formula & space group & case & method & wave-like tunneling fraction of the lattice thermal conductivity at 300 K from the Boltzmann transport equation in r2SCAN with the mass of one element altered [%] & r2SCAN BTE 4ph share of heat-carrying phonon scattering at T = 300 K with mass substitution on one element [%] & mean free path above which phonons carry half of the heat at 300 K (Boltzmann transport equation, r²SCAN, altered mass for one element) [nm] & a-axis lattice thermal conductivity κ_lat at 300 K with mass substitution on one element (r2SCAN, phonon BTE) [W m⁻¹ K⁻¹] & b-axis lattice thermal conductivity at 300 K (BTE, r2SCAN) with the atomic mass of one element changed [W m⁻¹ K⁻¹] & lattice thermal conductivity along the c axis at 300 K (BTE, r2SCAN, one element's mass modified) [W m⁻¹ K⁻¹] \\
\hline
Mg2ZnO3 & P-3m1 & temperature: 300, mass of: Zn, mass: 24.3 & Boltzmann equation in r2SCAN, with Zn's mass set to 24.3 & 2.90 & 11.8 & 19.6 & 25.33 & 25.33 & 20.57 \\